Computed values

1. CsRb3MgBr6 (R-3c): r²SCAN+rVV10 density 3.74 g/cm³, cohesive energy 3.20 eV/atom
2. Cl2CsTbTe (Pnma): r²SCAN+rVV10, without spin-orbit coupling, averaged at 300 K, over all directions mean hole mass 0.86 mₑ
3. C5Mo4Ta (P63/mmc): DFT (r2SCAN) volume 11 Å³ per atom
4. GaLiO2 (I41/amd), (1 0 0) facet: r²SCAN+rVV10 ionization potential 6.1 eV
5. Ca24O32Sn3Xe (P4/mmm): r²SCANh calculated band gap with spin-orbit coupling 2.39 eV, density 3.74 g/cm³, energy above competing phases 108 meV/atom
6. Cs2Rh3Se4 (Fmmm): DFT (r2SCAN) volume 29 Å³ per atom
7. CoSnTaW (I4/mmm): DFT (r2SCAN) net moment 0.0 μB per atom
8. Ba32Y15AgO48F16 (Cm): DFT (r2SCAN) density 5.53 g/cm³, energy above competing phases 7 meV/atom, cohesive energy 5.90 eV/atom
9. Ni2Zn3Ge (Fd-3m), (100) surface, slab: large: DFT (r2SCAN) adsorption energy of H by r2SCAN -0.54 eV, adsorption energy of CO by r2SCAN -1.46 eV, adsorption energy of H less that of CO by r2SCAN 0.92 eV
10. CeO4Th (P63mc), (10-10) facet: r²SCAN+rVV10 surface energy 1.3 J/m²
11. MgAl4As4Te (Cmc21): r²SCAN+rVV10 volume 24 Å³ per atom
12. GaHf3N2 (P63/mmc): DFT (r2SCAN) shear modulus 130 GPa, Young's modulus 320 GPa